Task: estimate the RPBE against the same mixture relaxed again result for AlB2-type manganese diboride (compare: mixture).
Answer: RPBE formation energy with respect to the mixture of competing phases 62 meV/atom

Q: What does RPBE against the same mixture relaxed again give for orthorhombic Zr4FeN2 (space group #63) (compare: mixture)?
A: The RPBE formation energy with respect to the mixture of competing phases is 19 meV/atom.

Q: What does RPBE against the same mixture relaxed again give for Sc4Bi3Se (space group Cmmm) (compare: mixture)?
A: The RPBE formation energy with respect to the mixture of competing phases is 35 meV/atom.

Task: estimate the RPBE against the same mixture relaxed again result for monoclinic lead chromate oxide (space group #12) (compare: mixture).
Answer: RPBE formation energy with respect to the mixture of competing phases -416 meV/atom

Task: estimate the RPBE against the same mixture relaxed again result for tetragonal TmZnSn2 (space group #129) (compare: mixture).
Answer: RPBE formation energy with respect to the mixture of competing phases 3 meV/atom

Task: estimate the RPBE against the same mixture relaxed again result for orthorhombic Rb2Mn3Te4 (space group #72) (compare: mixture).
Answer: RPBE formation energy with respect to the mixture of competing phases -20 meV/atom